Task: estimate the DFT-PBEsol result for CuGeAsTe [R3m] (remark: metallic, and in good metals electrons carry most of the heat; the lattice part leaves out scattering by electrons, so may be too high).
Answer: electronic thermal conductivity at 300 K from the Wiedemann–Franz law (r2SCAN) 15.00 W/(m K), lowest q = 0 optical phonon frequency ν_opt (minus sign if imaginary) 45.36 cm-1, direction-averaged lattice contribution to the thermal conductivity at 300 K 11.19 W/(m K), lattice thermal conductivity perpendicular to the c axis at 300 K 11.50 W/(m K), lattice contribution to the c-axis thermal conductivity at 300 K 10.59 W/(m K) and average κ_L at 300 K (isotopically pure) 11.52 W/(m K)